First-principles data

| crystal | symmetry | theory | result |
|---|---|---|---|
| AgCuSe | C2/m | r2SCAN | electric field gradient (EFG) V_zz at silver nuclei 5.12 ×10²¹ V/m²; EFG asymmetry parameter η at the Ag site 0.70; electric field gradient (EFG) V_zz at copper nuclei -5.01 ×10²¹ V/m²; EFG asymmetry parameter η at the Cu site 0.34; absolute value of eQV_zz/h at the copper nucleus 26.7 MHz; frequency of the uppermost Cu NQR line 13.6 MHz |
| YAg8 | I4/mmm | r2SCAN | electric field gradient (EFG) V_zz at yttrium nuclei -5.83 ×10²¹ V/m²; EFG asymmetry parameter η at the Y site 0.00 |
| Cs2TlAg2Br7 | I4/mmm | r²SCAN+rVV10 | electric field gradient (EFG) V_zz at cesium nuclei -0.38 ×10²¹ V/m²; EFG asymmetry parameter η at the Cs site 0.00; absolute value of eQV_zz/h at the cesium nucleus 0.031 MHz; frequency of the uppermost Cs NQR line 0.007 MHz; electric field gradient (EFG) V_zz at thallium nuclei -1.03 ×10²¹ V/m²; EFG asymmetry parameter η at the Tl site 0.00 |
| TlTaS4 | C2/c | r²SCAN+rVV10 | electric field gradient (EFG) V_zz at thallium nuclei -8.86 ×10²¹ V/m²; EFG asymmetry parameter η at the Tl site 0.01; electric field gradient (EFG) V_zz at tantalum nuclei -21.9 ×10²¹ V/m²; EFG asymmetry parameter η at the Ta site 0.79; absolute value of eQV_zz/h at the tantalum nucleus 1682 MHz; frequency of the uppermost Ta NQR line 336 MHz |
| Ag8Au2Ga | C2/m | r2SCAN | electric field gradient (EFG) V_zz at gallium nuclei -0.70 ×10²¹ V/m²; EFG asymmetry parameter η at the Ga site 0.89; absolute value of eQV_zz/h at the gallium nucleus 2.91 MHz; frequency of the uppermost Ga NQR line 1.64 MHz |
| NiAu5Zn4 | P4/mmm | r2SCAN | electric field gradient (EFG) V_zz at nickel nuclei 1.33 ×10²¹ V/m²; EFG asymmetry parameter η at the Ni site 0.00; absolute value of eQV_zz/h at the nickel nucleus 5.21 MHz; frequency of the uppermost Ni NQR line 2.60 MHz |
| ScTi2S4 | C2/m | r2SCAN | electric field gradient (EFG) V_zz at scandium nuclei -3.39 ×10²¹ V/m²; EFG asymmetry parameter η at the Sc site 0.12; absolute value of eQV_zz/h at the scandium nucleus 18.0 MHz; frequency of the uppermost Sc NQR line 3.86 MHz; electric field gradient (EFG) V_zz at titanium nuclei -2.87 ×10²¹ V/m²; EFG asymmetry parameter η at the Ti site 0.10 |
| BaPdSb | P63/mmc | r²SCAN+rVV10 | electric field gradient (EFG) V_zz at barium nuclei -5.66 ×10²¹ V/m²; EFG asymmetry parameter η at the Ba site 0.00; absolute value of eQV_zz/h at the barium nucleus 32.3 MHz; frequency of the uppermost Ba NQR line 16.2 MHz; electric field gradient (EFG) V_zz at palladium nuclei 3.86 ×10²¹ V/m²; EFG asymmetry parameter η at the Pd site 0.00 |
| Ag3TaF8 | C222 | r²SCAN+rVV10 | electric field gradient (EFG) V_zz at tantalum nuclei 13.6 ×10²¹ V/m²; EFG asymmetry parameter η at the Ta site 0.73; absolute value of eQV_zz/h at the tantalum nucleus 1041 MHz; frequency of the uppermost Ta NQR line 211 MHz |
| K2BaRhO4 | I-4m2 | r2SCAN | electric field gradient (EFG) V_zz at oxygen nuclei -6.23 ×10²¹ V/m²; EFG asymmetry parameter η at the O site 0.14; absolute value of eQV_zz/h at the oxygen nucleus 3.86 MHz; frequency of the uppermost O NQR line 1.15 MHz |
| RhZnSn4 | I4/mcm | r2SCAN | electric field gradient (EFG) V_zz at rhodium nuclei -1.10 ×10²¹ V/m²; EFG asymmetry parameter η at the Rh site 0.00; electric field gradient (EFG) V_zz at zinc nuclei -4.85 ×10²¹ V/m²; EFG asymmetry parameter η at the Zn site 0.00; absolute value of eQV_zz/h at the zinc nucleus 14.3 MHz; frequency of the uppermost Zn NQR line 4.29 MHz |
| Cu2ZnSnTe3Se | Cm | r²SCAN+rVV10 | electric field gradient (EFG) V_zz at copper nuclei -1.05 ×10²¹ V/m²; EFG asymmetry parameter η at the Cu site 0.27; absolute value of eQV_zz/h at the copper nucleus 5.58 MHz; frequency of the uppermost Cu NQR line 2.82 MHz; electric field gradient (EFG) V_zz at zinc nuclei -0.68 ×10²¹ V/m²; EFG asymmetry parameter η at the Zn site 0.27 |